{"compound": "SrMnC2O6", "space_group": "R-3", "method": "r²SCAN+U, with HSE06's ε∞", "max. Gamma-point phonon frequency (incl. LO/TO splitting) [1/cm]": 1561, "dielectric factor 1/ε∞ − 1/ε0 in the Fröhlich coupling": 0.277}
{"compound": "AlBO3 (aluminum orthoborate)", "space_group": "P2_1/c", "method": "r²SCAN with the gap of HSE06, with independent particles", "largest principal refractive index in the long-wavelength limit": 1.71, "single-oscillator energy E0 [eV]": 16.2}
{"compound": "Ni15Sm6Sb10", "space_group": "P6_3/m", "method": "r²SCAN+rVV10", "remark": "4f moments left out", "net magnetization [μ_B/atom]": 0.00}
{"compound": "SnTiCl6", "space_group": "R3", "method": "HSE", "theoretical Eg (direct) [eV]": 2.07}